Simulation summary

ωB97M-V/SMD//B3LYP-D4 with 12 explicit outer waters plus a DLPNO-CCSD(T) correction found without them gives the aqueous equilibrium [ScF3(H2O)3] ⇌ [ScF3(OH)(H2O)2]⁻ + H⁺ (remark: the same calculation in ωB97M-V/SMD missed its lab check; the method's mean absolute error on like measurements is 1.9 log units) an acidity constant pK_a at 25 °C of 7.6. optB88-vdW//rev-vdW-DF2 gives the reaction Si2H6* → SiH3SiH2* + H* on Si-terminated MnP-type RhSi(011) (axes b < a < c) precovered with 12.6 Si per nm² (1.58 nm² surface supercell) (remark: the same calculation in rev-vdW-DF2 missed its lab check on clean surfaces' barriers; the search may have missed a lower arrangement of the layer) an activation energy from the adsorbed reactant of 0.40 eV, a transition-state energy relative to the separately adsorbed products of 1.15 eV and a transition-state energy referenced to the vapor-phase reactant of -0.12 eV. HSE06 on r2SCAN geometries predicts that c-SrTiO3:Ge (Pm-3m) with Ge_Ti on 6.25% of Ti sites, 1.0×10²¹ cm⁻³ (neutral dopants arranged periodically, fixed undoped r2SCAN cell, without spin-orbit interaction) (remark: this method missed its lab check) has a calculated doping-induced band gap change between the host-like band edges of 0.039 eV. RPBE//r2SCAN+rVV10 gives the etch step (*Ge)2GeBr2 + H2O(g) → (*Ge)GeBr2(OH) + *GeH (H2O breaking the Ge-Ge back bond; once the site has reacted with 1 Br2) on (100) germanium with a 2×1 dimer reconstruction and every dimer atom singly Br-terminated (1.28 nm² supercell) (remark: not checked against measurements; includes the strain of a crowded layer; one ligand starts as a bridge to another atom; other bonds change too) a product energy minus the sum of the isolated reactant energies of 0.22 eV. DFT-r2SCAN gives Fe migration by the vacancy mechanism in W (Pm-3n) (on W's site, paired with a vacancy of W) a net Bader charge of the Fe atom in the transition state of 0.01 e, a magnetic moment of Fe at the transition state of 2.46 μ_B, a relaxation volume at the saddle point of -9.9 Å3 and a minimum Fe-W distance at the transition state of 2.47 Å. DFT-r2SCAN predicts that Cd migration by the interstitial mechanism in TiTaN2 (I41/amd) (an ordered alloy) (remark: not checked against measurements) has a migration energy along [100] of 1.45 eV, an Em (3D) of 1.92 eV, a highest saddle-point energy along the Cd diffusion path relative to bulk Cd of 13.11 eV, an E_int − E_min, with E_int for the true interstitial and E_min for the lowest-energy form, on a host site of 0.64 eV and a direct interstitial hopping barrier (no intermediate substitutional configuration) of 1.28 eV. HSE06 on r2SCAN geometries predicts that an O atom (bonded to 3 In and 1 Ga at 1.82 to 2.56 Å) in amorphous In-Ga-O with In:Ga = 2:1 (defect-free quenched configuration #5) (remark: such values missed their lab check; a learned potential made the glass) has a ¹⁷O quadrupole coupling C_Q (eQV_zz/h) of 3.81 MHz. DFT-HSE06 predicts that the Al–B complex (Al_Si–B_Si) in 4H-silicon carbide (4H polytype, charge -1, spin 1/2, on the hexagonal site of Si and the quasi-cubic site of Si, about Cs symmetry, nucleus: C with 4 Si at 1.88 to 1.90 Å, 2.94 Å from the atom with the most spin, mean of 2 alike) has a principal ¹³C hyperfine coupling constant of smallest magnitude of 9.85 MHz, a ¹³C hyperfine tensor eigenvalue with the second-largest absolute value of 10.1 MHz, a ¹³C hyperfine principal value Azz (largest in magnitude) of 25.3 MHz and a core-polarization correction to the ¹³C Fermi-contact hyperfine coupling of -5.36 MHz.